Simulation summary

1. ThSiSe [I4/mmm], under +4.5% shear between [110] and [001]: HSE06 density of electronic states g(E) within roughly 0.2 eV on either side of the Fermi level 0.074 states/eV per atom, E(ε) − E(0) 9.313 meV atom⁻¹, shear component of the stress tensor 2.846 GPa
2. SrIn5 [F-43m]: r²SCAN (remark: doubtful) density of electronic states g(E) within roughly 0.2 eV on either side of the Fermi level 0.471 states/eV per atom